Simulation summary

aqueous acid attack by H3O⁺ on cluster-modeled InAs (In(OH)2(H2O)-AsH2) with hydrolytic In-As bond rupture, 3 further explicit waters, etchant at 1 mol/L, hydrolysis by r2SCAN-D4/SMD//B3LYP-D4 (remark: this method missed its lab check; includes the metal's uptake of water; the metal may hold too few waters) -> relative Gibbs energy of the pre-reactive complex (25 °C, separated reactants as zero) -44.0 kJ/mol, Gibbs energy of the first transition state relative to the separated reactants (3 H transfers, 25 °C) 48.3 kJ/mol, G_rel of the intermediate (bond retained, no new ligand but H₂O on the metal, T = 25 °C, isolated reactants as zero) 5.2 kJ/mol, G(TS2) − G(separated reactants) for the In–As bond-breaking step at 25 °C 23.4 kJ/mol, relative Gibbs energy of the post-reaction complex (25 °C, separated reactants as zero) 13.5 kJ/mol
aqueous cleavage of the Si-O bond of SiF2-O in the ring SiF2O(SiH2O)4 (a cluster model of SiO2) by HF with H3O⁺, 3 further explicit waters, etchant at 1 mol/L, its parts already together, associative path by PBE0-D3(BJ)/SMD//B3LYP-D4 (remark: this method missed its lab check) -> relative Gibbs energy of the pre-reactive complex (25 °C, separated reactants as zero) 33.6 kJ/mol, ΔG at 25 °C from the separated reactants to the first transition state (Si–F bond formation with hydrogen transfer) 55.4 kJ/mol, ΔG for forming the first intermediate, an adduct, from the separate reactants at 25 °C 41.6 kJ/mol, G(INT2, adduct) − G(separated reactants) at 25 °C 50.6 kJ/mol, relative Gibbs energy of the post-reaction complex (25 °C, separated reactants as zero) 34.6 kJ/mol
Si–O bond cleavage in Si(OH)3-OSiH3 (SiO2 cluster model) by HF with H3PO4 in aqueous solution, 3 further explicit waters, etchant at 1 mol/L, its parts already together, associative path by ωB97M-V/C-PCM//B3LYP-D4 (remark: this method missed its lab check) -> relative Gibbs energy of the pre-reactive complex (25 °C, separated reactants as zero) 27.8 kJ/mol, ΔG‡(TS1) vs. separated reactants (Si–F formation, 25 °C) 58.6 kJ/mol, ΔG for forming the first intermediate, an adduct, from the separate reactants at 25 °C 36.1 kJ/mol, G(INT2, adduct) − G(separated reactants) at 25 °C 47.4 kJ/mol, relative Gibbs energy of the post-reaction complex (25 °C, separated reactants as zero) 32.3 kJ/mol
Si-O cleavage by aqueous HO2⁻ (O-O bond preserved) in a Si(OH)F2-OSiH3 cluster representing SiO2, 3 further explicit waters, etchant at 1 mol/L, associative path by ωB97M-V/SMD//B3LYP-D4 (remark: this method missed its lab check) -> relative Gibbs energy of the pre-reactive complex (25 °C, separated reactants as zero) -37.3 kJ/mol, ΔG‡(TS1) vs. separated reactants (Si–O formation, 25 °C) 8.2 kJ/mol, ΔG for forming the first intermediate, an adduct, from the separate reactants at 25 °C -38.2 kJ/mol, Gibbs free energy change ΔG on going from the separated reactants to the second TS (Si–O bond formation) at 25 °C -7.1 kJ/mol, G(INT2, adduct) − G(separated reactants) at 25 °C -8.5 kJ/mol, Gibbs energy ΔG of transition state 3 (involving 2 hydrogen transfers) at 25 °C referenced to the reactants at infinite separation 32.0 kJ/mol
aqueous Zr(OH)2F-OZr(OH)3 + H2O2 reaction (Zr–O cleaved, etchant O–O bond preserved, ZrO2 cluster model), 3 further explicit waters, etchant at 1 mol/L, a path on which the metal first binds the new group by LC-ωPBE-D3(BJ)/SMD//B3LYP-D4 (remark: this method missed its lab check; includes the metal's uptake of water; the metal may hold too few waters; forms with a further bridge, which can be much lower, were left out) -> relative Gibbs energy of the pre-reactive complex (25 °C, separated reactants as zero) -46.1 kJ/mol, relative Gibbs energy of intermediate 1 (bond intact, new group other than H2O on the metal center, 25 °C, separated reactants = 0) -56.2 kJ/mol, free energy of the hydrogen-transfer transition state TS2 with respect to the isolated reactants at 25 °C -54.1 kJ/mol, free energy of intermediate 2, with the bond unbroken and a new non-aqua ligand on the metal centre, relative to the isolated reactants at 25 °C -89.8 kJ/mol, ΔG(separated reactants → Zr-O cleavage TS3) at 25 °C -2.1 kJ/mol, relative Gibbs energy of the post-reaction complex (25 °C, separated reactants as zero) -54.4 kJ/mol
Si-O bond breaking (silylated oxide or low-k film cluster: SiF3-OSi(CH3)3, etching species: OH⁻, solvent: water), 3 further explicit waters, etchant at 1 mol/L, associative path by ωB97M-V/C-PCM//B3LYP-D4 (remark: this method missed its lab check) -> relative Gibbs energy of the pre-reactive complex (25 °C, separated reactants as zero) 43.9 kJ/mol, ΔG for forming the first intermediate, an adduct, from the separate reactants at 25 °C -62.6 kJ/mol, Gibbs free energy change ΔG on going from the separated reactants to the second TS (Si–O bond formation) at 25 °C -26.1 kJ/mol, G(INT2, adduct) − G(separated reactants) at 25 °C -32.9 kJ/mol, Gibbs energy ΔG of transition state 3 (involving 2 hydrogen transfers) at 25 °C referenced to the reactants at infinite separation 7.6 kJ/mol, relative Gibbs energy of intermediate 3 (adduct, 25 °C, separated reactants = 0) -17.4 kJ/mol
aqueous reaction between the F⁻ anion and Si(OH)3-CH(SiH3)2 (a cluster analogue of SiC or SiCO) that breaks the Si–C linkage, 3 further explicit waters, etchant at 1 mol/L, associative path by r2SCAN-D4/SMD//B3LYP-D4 (remark: this method missed its lab check) -> relative Gibbs energy of the pre-reactive complex (25 °C, separated reactants as zero) 1.7 kJ/mol, ΔG‡(TS1) vs. separated reactants (Si–F formation, 25 °C) 40.9 kJ/mol, relative Gibbs energy of the intermediate adduct (25 °C, separated reactants taken as zero) 29.3 kJ/mol, free energy of the second transition state (Si–C bond breaking and hydrogen transfer) relative to the isolated reactants at 25 °C 96.7 kJ/mol, relative Gibbs energy of the post-reaction complex (25 °C, separated reactants as zero) -59.8 kJ/mol
the aqueous cleavage of the Ge-Si bond of Ge(SiH3)(OH)2-SiH3 (a cluster model of SiGe) by HCl, 3 further explicit waters, etchant at 1 mol/L, its parts already together, direct path with no adduct by LC-ωPBE-D3(BJ)/SMD//B3LYP-D4 (remark: this method missed its lab check) -> relative Gibbs energy of the pre-reactive complex (25 °C, separated reactants as zero) 8.1 kJ/mol, free energy of TS1 (forming Ge-Cl, breaking Ge-Si) relative to isolated reactants at 25 °C 154.5 kJ/mol, ΔG of the intermediate vs. separated reactants (bond broken, new group bound to the center, 25 °C) 150.5 kJ/mol, relative Gibbs energy of the post-reaction complex (25 °C, separated reactants as zero) -23.8 kJ/mol
Si–N bond cleavage in Si(NH2)2F-NHSiH3 (a silicon nitride cluster model) by HF2⁻ with NH4⁺ in aqueous solution, 3 further explicit waters, etchant at 1 mol/L, its parts already together, associative path by PBE0-D3(BJ)/SMD//B3LYP-D4 (remark: this method missed its lab check) -> relative Gibbs energy of the pre-reactive complex (25 °C, separated reactants as zero) 20.2 kJ/mol, ΔG‡(TS1) vs. separated reactants (Si–F formation, 25 °C) 33.9 kJ/mol, ΔG for forming the first intermediate, an adduct, from the separate reactants at 25 °C -27.3 kJ/mol, free energy of the hydrogen-transfer transition state TS2 with respect to the isolated reactants at 25 °C -14.3 kJ/mol, G(INT2, adduct) − G(separated reactants) at 25 °C -21.0 kJ/mol, ΔG‡ for Si-F bond formation via TS3 measured from the separated reactants at 25 °C -5.0 kJ/mol
aqueous cleavage of the Zn-O bond of Zn(OH)(H2O)2-OIn(OH)2(H2O) (a cluster model of an oxide of In, Ga, Zn or Sn, such as IGZO or ITO) by F⁻, 3 further explicit waters, etchant at 1 mol/L, a path on which the metal first binds the new group by ωB97M-V/C-PCM//B3LYP-D4 (remark: this method missed its lab check; includes the metal's uptake of water; the metal may hold too few waters; forms with a further bridge, which can be much lower, were left out) -> relative Gibbs energy of the pre-reactive complex (25 °C, separated reactants as zero) -7.9 kJ/mol, ΔG‡(TS1) vs. separated reactants (Zn–F formation, 25 °C) -0.4 kJ/mol, G(intermediate) − G(separated reactants) at 25 °C (bond intact, new non-aqua ligand on the metal) -33.6 kJ/mol, G(TS2) − G(separated reactants) for the Zn–O bond-breaking step at 25 °C 14.2 kJ/mol, relative Gibbs energy of the post-reaction complex (25 °C, separated reactants as zero) -1.6 kJ/mol
wet-etch step in which aqueous NH2OH, reacting through its O, breaks the Mo-O bond of MoO2(OH)-OMoO2OH (cluster model for MoO3), 3 further explicit waters, etchant at 1 mol/L, a path on which the metal first binds the new group by LC-ωPBE-D3(BJ)/SMD//B3LYP-D4 (remark: this method missed its lab check; includes the metal's uptake of water; the metal may hold too few waters; forms with a further bridge, which can be much lower, were left out) -> relative Gibbs energy of the pre-reactive complex (25 °C, separated reactants as zero) -31.1 kJ/mol, ΔG at 25 °C from the separated reactants to the first transition state (Mo–O bond formation with hydrogen transfer) -9.1 kJ/mol, G(intermediate) − G(separated reactants) at 25 °C (bond intact, new non-aqua ligand on the metal) -15.4 kJ/mol, relative Gibbs energy of the post-reaction complex (25 °C, separated reactants as zero) 13.6 kJ/mol
the aqueous cleavage of the Si-Ge bond of SiH2(GeH3)-GeH3 (a cluster model of SiGe) by OH⁻ with N(CH3)4⁺, 3 further explicit waters, etchant at 1 mol/L, its parts already together, associative path by LC-ωPBE-D3(BJ)/SMD//B3LYP-D4 (remark: this method missed its lab check) -> relative Gibbs energy of the pre-reactive complex (25 °C, separated reactants as zero) 22.2 kJ/mol, ΔG for forming the first intermediate, an adduct, from the separate reactants at 25 °C 32.5 kJ/mol, Gibbs free energy of the second intermediate (bond cleaved, new group on the central atom) relative to the separated reactants at 25 °C 32.4 kJ/mol, free energy of the H-transfer transition state TS3 relative to the isolated reactants at 25 °C 31.6 kJ/mol, relative Gibbs energy of the post-reaction complex (25 °C, separated reactants as zero) -50.1 kJ/mol
hydrolysis of the Si–N bond in the silicon nitride cluster model Si(NH2)2F-NHSiH3 by water in aqueous solution, 2 further explicit waters, in pure water, associative path by ωB97M-V/SMD//B3LYP-D4 (remark: this method missed its lab check) -> relative Gibbs energy of the pre-reactive complex (25 °C, separated reactants as zero) 18.2 kJ/mol, ΔG‡(TS1) vs. separated reactants (Si–O formation, 25 °C) 40.2 kJ/mol, ΔG for forming the first intermediate, an adduct, from the separate reactants at 25 °C 39.2 kJ/mol, free energy of the second transition state (3 hydrogen transfers) with respect to the isolated reactants at 25 °C 67.5 kJ/mol, G(INT2, adduct) − G(separated reactants) at 25 °C -26.7 kJ/mol, relative Gibbs energy of intermediate 3 (adduct, 25 °C, separated reactants = 0) 34.3 kJ/mol
the aqueous oxidation of the Ge-H bond of Ge(GeH3)F2-H (a cluster model of germanium) by peracetic acid, 3 further explicit waters, etchant at 1 mol/L, one-step oxidation by ωB97M-V/C-PCM//B3LYP-D4 (remark: this method missed its lab check) -> relative Gibbs energy of the pre-reactive complex (25 °C, separated reactants as zero) 23.4 kJ/mol, relative Gibbs energy of the post-reaction complex (25 °C, separated reactants as zero) -355.5 kJ/mol
aqueous cleavage of the Ga-O bond of Ga(OH)2(H2O)-OZn(OH)(H2O)2 (a cluster model of an oxide of In, Ga, Zn or Sn, such as IGZO or ITO) by water, 3 further explicit waters, in pure water, hydrolysis by ωB97M-V/SMD//B3LYP-D4 (remark: this method missed its lab check; includes the metal's uptake of water; the metal may hold too few waters; forms with a further bridge, which can be much lower, were left out) -> relative Gibbs energy of the pre-reactive complex (25 °C, separated reactants as zero) -3.5 kJ/mol, free energy barrier to Ga–O bond breaking measured from the isolated reactants at 25 °C 42.6 kJ/mol, relative Gibbs energy of the post-reaction complex (25 °C, separated reactants as zero) 1.6 kJ/mol
wet-chemical oxidation of the germanium–silicon bond in GeH2(SiH3)–SiH3 (SiGe cluster model) by aqueous peracetic acid, 3 further explicit waters, etchant at 1 mol/L, one-step oxidation by ωB97M-V/C-PCM//B3LYP-D4 (remark: this method missed its lab check) -> relative Gibbs energy of the pre-reactive complex (25 °C, separated reactants as zero) 35.8 kJ/mol, Gibbs energy of the transition state relative to the separated reactants (Ge-O forms, Si-O forms, Ge-Si breaks, O-O breaks and 2 H transfers, 25 °C) 125.3 kJ/mol, relative Gibbs energy of the post-reaction complex (25 °C, separated reactants as zero) -389.5 kJ/mol
aqueous oxidation of the Si-H bond of Si(SiH3)3-H (a cluster model of silicon) by peracetic acid with HF, 3 further explicit waters, etchant at 1 mol/L, its parts already together, one-step oxidation by r2SCAN-D4/SMD//B3LYP-D4 (remark: this method missed its lab check) -> relative Gibbs energy of the pre-reactive complex (25 °C, separated reactants as zero) 23.2 kJ/mol, Gibbs free energy of activation relative to the separated reactants at 25 °C (Si–O and H–O forming, Si–H and O–O breaking, 4 H transferred) 74.8 kJ/mol, relative Gibbs energy of the post-reaction complex (25 °C, separated reactants as zero) -371.5 kJ/mol
the aqueous cleavage of the Ti-N bond of TiF3-NH2 (a cluster model of the oxidised surface of a nitride of Ti) by HF with H3O⁺, 3 further explicit waters, etchant at 1 mol/L, its parts already together, a path on which the metal first binds the new group by LC-ωPBE-D3(BJ)/SMD//B3LYP-D4 (remark: this method missed its lab check; includes the metal's uptake of water; the metal may hold too few waters) -> relative Gibbs energy of the pre-reactive complex (25 °C, separated reactants as zero) -97.0 kJ/mol, ΔG at 25 °C from the separated reactants to the first transition state (Ti–F bond formation with hydrogen transfer) -55.6 kJ/mol, G(intermediate) − G(separated reactants) at 25 °C (bond intact, new non-aqua ligand on the metal) -119.9 kJ/mol, ΔG‡ of the second TS (Ti–N scission with H transfer, 25 °C) measured from the separated reactants -56.9 kJ/mol, relative Gibbs energy of the post-reaction complex (25 °C, separated reactants as zero) -167.9 kJ/mol
the aqueous cleavage of the Si-O bond of SiH(SiH3)2-OH (a cluster model of silicon) by HF2⁻, 3 further explicit waters, etchant at 1 mol/L, associative path by DLPNO-CCSD(T)/CBS//B3LYP-D4 plus ωB97M-V/SMD solvation (remark: this method missed its lab check) -> relative Gibbs energy of the pre-reactive complex (25 °C, separated reactants as zero) 25.9 kJ/mol, Gibbs free energy of the first transition state (Si-F bond formation and 2 H transfers) relative to the separated reactants at 25 °C 63.8 kJ/mol, relative Gibbs energy of the intermediate adduct (25 °C, separated reactants taken as zero) 42.5 kJ/mol, ΔG(separated reactants → TS2) for Si–O bond cleavage with 2 transfers of H at 25 °C 59.2 kJ/mol, relative Gibbs energy of the post-reaction complex (25 °C, separated reactants as zero) 4.2 kJ/mol
F⁻-induced Si–C bond scission in Si(OH)F2–CH3 (low-k SiCOH cluster model) in aqueous solution, 3 further explicit waters, etchant at 1 mol/L, associative path by ωB97M-V/SMD//B3LYP-D4 (remark: this method missed its lab check) -> relative Gibbs energy of the pre-reactive complex (25 °C, separated reactants as zero) 21.3 kJ/mol, ΔG‡(TS1) vs. separated reactants (Si–F formation, 25 °C) 24.1 kJ/mol, relative Gibbs energy of the intermediate adduct (25 °C, separated reactants taken as zero) 13.0 kJ/mol, Gibbs energy of the second transition state relative to the separated reactants (Si-O forms, Si-C breaks and H transfer, 25 °C) 151.5 kJ/mol, relative Gibbs energy of the post-reaction complex (25 °C, separated reactants as zero) -89.8 kJ/mol
the aqueous cleavage of the Si-C bond of Si(NH2)3-CH2SiH3 (a cluster model of SiCN) by HF, 3 further explicit waters, etchant at 1 mol/L, associative path by r2SCAN-D4/SMD//B3LYP-D4 (remark: this method missed its lab check) -> relative Gibbs energy of the pre-reactive complex (25 °C, separated reactants as zero) -10.6 kJ/mol, ΔG‡(TS1) vs. separated reactants (Si–F formation, 25 °C) 6.3 kJ/mol, ΔG for forming the first intermediate, an adduct, from the separate reactants at 25 °C -48.7 kJ/mol, Gibbs free energy ΔG at 25 °C of the second transition state, in which the Si–O bond forms and hydrogen is transferred, referenced to infinitely separated reactants 29.0 kJ/mol, G(INT2, adduct) − G(separated reactants) at 25 °C -48.6 kJ/mol, Gibbs energy of the third transition state relative to the separated reactants (Si-C breaks and H transfer, 25 °C) 60.8 kJ/mol
HF attack on a Si(OSiH3)2(OCH3)-OSiH3 cluster representing SiO2 with Si–O bond rupture in aqueous medium, 3 further explicit waters, etchant at 1 mol/L, associative path by PBE0-D3(BJ)/SMD//B3LYP-D4 (remark: this method missed its lab check) -> relative Gibbs energy of the pre-reactive complex (25 °C, separated reactants as zero) 29.0 kJ/mol, ΔG at 25 °C from the separated reactants to the first transition state (Si–F bond formation with hydrogen transfer) 70.7 kJ/mol, ΔG for forming the first intermediate, an adduct, from the separate reactants at 25 °C 54.8 kJ/mol, G(INT2, adduct) − G(separated reactants) at 25 °C 51.5 kJ/mol, relative Gibbs energy of the post-reaction complex (25 °C, separated reactants as zero) 29.9 kJ/mol
reaction of the HfO2 model cluster Hf(OH)3-OHf(OH)3 with HF2⁻ and NH4⁺ in water that breaks the Hf–O bond, 3 further explicit waters, etchant at 1 mol/L, its parts already together, a path on which the metal first binds the new group by PBE0-D3(BJ)/SMD//B3LYP-D4 (remark: this method missed its lab check; includes the metal's uptake of water; the metal may hold too few waters; forms with a further bridge, which can be much lower, were left out) -> relative Gibbs energy of the pre-reactive complex (25 °C, separated reactants as zero) -64.9 kJ/mol, ΔG‡(TS1) vs. separated reactants (Hf–F formation, 25 °C) -42.1 kJ/mol, G(intermediate) − G(separated reactants) at 25 °C (bond intact, new non-aqua ligand on the metal) -138.2 kJ/mol, G(TS2) − G(separated reactants) for the Hf–O bond-breaking step at 25 °C -73.8 kJ/mol, relative Gibbs energy of the post-reaction complex (25 °C, separated reactants as zero) -104.9 kJ/mol
Si-Si bond cleavage in Si(OH)F2-SiH3 (a cluster model of silicon) by HF2⁻ in aqueous solution, 3 further explicit waters, etchant at 1 mol/L, associative path by PBE0-D3(BJ)/SMD//B3LYP-D4 (remark: this method missed its lab check) -> relative Gibbs energy of the pre-reactive complex (25 °C, separated reactants as zero) 13.6 kJ/mol, ΔG at 25 °C from the separated reactants to the first transition state (Si–F bond formation with hydrogen transfer) 27.9 kJ/mol, ΔG for forming the first intermediate, an adduct, from the separate reactants at 25 °C 1.8 kJ/mol, ΔG(TS2) vs. separated reactants (Si–F formation, 3 H transfers, 25 °C) 46.8 kJ/mol, G(INT2, adduct) − G(separated reactants) at 25 °C 3.1 kJ/mol, Gibbs energy of the third transition state relative to the separated reactants (Si-Si breaks, 25 °C) 61.4 kJ/mol
reaction in water in which HOCl oxidizes the Si–H bond of SiH(SiH3)2–H (a molecular model of silicon), 3 further explicit waters, etchant at 1 mol/L, one-step oxidation by PBE0-D3(BJ)/SMD//B3LYP-D4 (remark: this method missed its lab check) -> relative Gibbs energy of the pre-reactive complex (25 °C, separated reactants as zero) 30.3 kJ/mol, Gibbs energy of the transition state relative to the separated reactants (Si-O forms, H-O forms, Si-H breaks, O-Cl breaks and 2 H transfers, 25 °C) 114.1 kJ/mol, relative Gibbs energy of the post-reaction complex (25 °C, separated reactants as zero) -323.1 kJ/mol
the aqueous cleavage of the Ge-Si bond of Ge(OSiH3)3-SiH3 (a cluster model of SiGe under its native oxide) by F⁻, 3 further explicit waters, etchant at 1 mol/L, associative path by r2SCAN-D4/SMD//B3LYP-D4 (remark: this method missed its lab check) -> relative Gibbs energy of the pre-reactive complex (25 °C, separated reactants as zero) 29.0 kJ/mol, relative Gibbs energy of the intermediate adduct (25 °C, separated reactants taken as zero) 7.0 kJ/mol, Gibbs energy of the second transition state relative to the separated reactants (Ge-O forms, Ge-Si breaks and H transfer, 25 °C) 146.3 kJ/mol, relative Gibbs energy of the post-reaction complex (25 °C, separated reactants as zero) -16.8 kJ/mol
acidic hydrolysis of Ge(OH)3-OSi(OH)3 (model cluster for the oxide of SiGe) at its Ge–O bond using H3O⁺ in aqueous medium, 3 further explicit waters, etchant at 1 mol/L, associative path by r2SCAN-D4/SMD//B3LYP-D4 (remark: this method missed its lab check; probably too high, as the hydronium must stay beside the bond) -> relative Gibbs energy of the pre-reactive complex (25 °C, separated reactants as zero) 14.7 kJ/mol, ΔG for forming the first intermediate, an adduct, from the separate reactants at 25 °C 34.6 kJ/mol, G(INT2, adduct) − G(separated reactants) at 25 °C 56.8 kJ/mol, relative Gibbs energy of the post-reaction complex (25 °C, separated reactants as zero) 30.2 kJ/mol
scission of the Si-N bond of Si(OH)3-NH2 (a Si3N4 model cluster) by OH⁻ in aqueous solution, no further explicit waters, etchant at 1 mol/L, associative path by ωB97M-V/C-PCM//B3LYP-D4 (remark: this method missed its lab check; with so few waters the separated reactants lie too high, so the etchant seems too reactive) -> relative Gibbs energy of the pre-reactive complex (25 °C, separated reactants as zero) -63.0 kJ/mol, ΔG‡(TS1) vs. separated reactants (Si–O formation, 25 °C) 37.3 kJ/mol, relative Gibbs energy of the intermediate adduct (25 °C, separated reactants taken as zero) -24.1 kJ/mol, relative Gibbs energy of the post-reaction complex (25 °C, separated reactants as zero) -94.2 kJ/mol
aqueous cleavage of the Al-N bond of [Al(OH)3-NH2]⁻ (a cluster model of AlN in an alkali) by H2O2 (keeping its O-O bond), 3 further explicit waters, etchant at 1 mol/L, a path on which the metal first binds the new group by r2SCAN-D4/SMD//B3LYP-D4 (remark: this method missed its lab check; includes the metal's uptake of water; the metal may hold too few waters) -> relative Gibbs energy of the pre-reactive complex (25 °C, separated reactants as zero) -70.1 kJ/mol, ΔG‡(TS1) vs. separated reactants (Al–O formation, 25 °C) -30.0 kJ/mol, G(intermediate) − G(separated reactants) at 25 °C (bond intact, new non-aqua ligand on the metal) -72.9 kJ/mol, G(TS2) − G(separated reactants) for the Al–N bond-breaking step at 25 °C -55.2 kJ/mol, relative Gibbs energy of the post-reaction complex (25 °C, separated reactants as zero) -78.2 kJ/mol
aqueous cleavage of the Hf-O bond of Hf(OH)3-OAl(OH)2(H2O) (a cluster model of doped or mixed HfO2) by HF with H3O⁺, 3 further explicit waters, etchant at 1 mol/L, its parts already together, a path on which the metal first binds the new group by r2SCAN-D4/SMD//B3LYP-D4 (remark: this method missed its lab check; includes the metal's uptake of water; the metal may hold too few waters; forms with a further bridge, which can be much lower, were left out) -> relative Gibbs energy of the pre-reactive complex (25 °C, separated reactants as zero) -103.2 kJ/mol, ΔG‡(TS1) vs. separated reactants (Hf–F formation, 25 °C) -61.4 kJ/mol, G(intermediate) − G(separated reactants) at 25 °C (bond intact, new non-aqua ligand on the metal) -139.1 kJ/mol, G(TS2) − G(separated reactants) for the Hf–O bond-breaking step at 25 °C -106.4 kJ/mol, relative Gibbs energy of the post-reaction complex (25 °C, separated reactants as zero) -136.1 kJ/mol
HF attack in aqueous solution that breaks the Si–Si bond of SiH2-Si on a (100)-type edge of a ten-atom silicon cage passivated with hydrogen, 3 further explicit waters, etchant at 1 mol/L, direct path with no adduct by ωB97M-V/C-PCM//B3LYP-D4 (remark: this method missed its lab check) -> relative Gibbs energy of the pre-reactive complex (25 °C, separated reactants as zero) 34.8 kJ/mol, Gibbs energy of activation Δ‡G at 25 °C referenced to the separated reactants (Si–F bond making, Si–Si bond breaking, 3 hydrogen transfers) 119.1 kJ/mol, relative Gibbs energy of the post-reaction complex (25 °C, separated reactants as zero) -21.7 kJ/mol
the aqueous cleavage of the Si-N bond of Si(NHSiH3)(OH)2-NHSiH3 (a cluster model of silicon nitride) by OH⁻, 3 further explicit waters, etchant at 1 mol/L, associative path by LC-ωPBE-D3(BJ)/SMD//B3LYP-D4 (remark: this method missed its lab check) -> relative Gibbs energy of the pre-reactive complex (25 °C, separated reactants as zero) -10.2 kJ/mol, ΔG‡(TS1) vs. separated reactants (Si–O formation, 25 °C) 58.8 kJ/mol, ΔG for forming the first intermediate, an adduct, from the separate reactants at 25 °C 23.7 kJ/mol, free energy of the hydrogen-transfer transition state TS2 with respect to the isolated reactants at 25 °C 53.5 kJ/mol, G(INT2, adduct) − G(separated reactants) at 25 °C 39.6 kJ/mol, relative Gibbs energy of TS3 (Si-N scission and H transfer, 25 °C, separated reactants = 0) 41.3 kJ/mol